First-principles data

[HSE06] SiO2 on Si(001) under 1.5% biaxial tension, O atom (bonded to 2 Si at 1.63 to 1.65 Å with an angle of 135°; 1.7 Å from the defect's centre; 2.9 Å into the amorphous SiO2 from the interface) at a Si dangling bond (backed by three O) (charge 0; spin moment 1 μB; 3.6 Å into the amorphous SiO2 from the interface) in a stack (remark: one small model of the interface): IAO-derived net atomic charge q(O) in the ground state = -0.91 e
[HSE06] Si(001)/nitrided SiO2/HfO2 stack, O atom (bonded to 2 Si at 1.61 to 1.69 Å with an angle of 133°; 1.6 Å from the defect's centre; at the Si/SiO2 interface at the channel's upper face) at a Si dangling bond (backed by two Si and one O) (charge +1; 0.9 Å into the Si from the Si/SiO2 interface at the channel's upper face) in a stack (remark: one small model of the interface): IAO-derived net atomic charge q(O) in the ground state = -0.85 e
[HSE06] amorphous Al2O3 on amorphous SiO2, O atom (bonded to 2 Si at 1.60 to 1.61 Å with an angle of 150°; 2.4 Å from the defect's centre; 6.4 Å into the amorphous SiO2 from the interface) at an O vacancy (charge 0; 5.9 Å into the amorphous SiO2 from the interface) in a stack (remark: one small model of the interface): IAO-derived net atomic charge q(O) in the ground state = -0.92 e
[HSE06] simulation model 2 of a non-crystalline SiO2 layer over non-crystalline InGaZnO4, O atom (bonded to 2 Si at 1.61 to 1.62 Å with an angle of 122°; 5.9 Å into the amorphous SiO2 from the interface) in a stack (remark: one small model of the interface): IAO-derived net atomic charge q(O) in the ground state = -0.93 e
[HSE06] a-Al2O3/a-In3GaZn2O8 stack, O atom (bonded to 1 Zn at 1.93 Å and 2 In at 2.02 to 2.10 Å; 6.3 Å into the amorphous In3GaZn2O8 from the interface) in a stack (remark: one small model of the interface): IAO-derived net atomic charge q(O) in the ground state = -0.98 e
[HSE06] monoclinic-phase (001) HfO2 on top of a-SiO2, O atom (bonded to 2 Si at 1.61 to 1.62 Å with an angle of 129°; 4.8 Å from the defect's centre; 6.1 Å into the amorphous SiO2 from the interface) at interstitial H (charge -1; 5.2 Å into the amorphous SiO2 from the interface) in a stack (remark: one small model of the interface): IAO-derived net atomic charge q(O) in the ground state = -0.93 e
[HSE06] a-HfO2/a-InGa3Zn2O8 stack, O atom (bonded to 1 Ga at 1.90 Å and 2 Hf at 2.01 to 2.05 Å; 0.7 Å into the amorphous HfO2 from the interface) in a stack (remark: one small model of the interface): IAO-derived net atomic charge q(O) in the ground state = -0.75 e
[HSE06] SiO2 on 4H-SiC(0001) and (000-1) (model 2), O atom (bonded to 2 Si at 1.63 Å with an angle of 128°; 5.2 Å into the amorphous SiO2 from the interface at the Si face (0001) of 4H-SiC) in a stack (remark: one small model of the interface): IAO-derived net atomic charge q(O) in the ground state = -0.91 e